Simulation summary

With HSE06 + transition-state theory with a kT/h prefactor, we obtain for a Si dangling bond (backed by three Si, a model of the Pb1 centre) near the interface of interface between Si4O5N2 and Si(001) (1.0 Å into the Si from interface 2, total charge 0, reaction: Si-F → bare Si + F in a nearby bond) (remark: one path at one site in one model; the bonds that change differ from those named; may include a change elsewhere in the stack; not checked against measurements) a log10 of the forward rate per second at 125 °C of -17.8 and a log10 of the forward rate per second at 400 °C of -5.0.
With HISS + transition-state theory with a kT/h prefactor, we obtain for Si• with Ge, O and Si back bonds near the interface of HfO2/SiO2 on Si0.5Ge0.5(001) coherently strained to Si (0.4 Å into the Si0.5Ge0.5 from interface 4, the lower (001) face of Si0.5Ge0.5 against SiO2, total charge 0, reaction: among the atoms of Si• + HF, a step that breaks Hf-F and forms Si-F) (remark: one path at one site in one model; a more direct path may be much lower; the reactants have a lower arrangement; not checked against measurements) a log10 of the forward rate per second at 125 °C of -9.5 and a log10 of the forward rate per second at 400 °C of -0.1.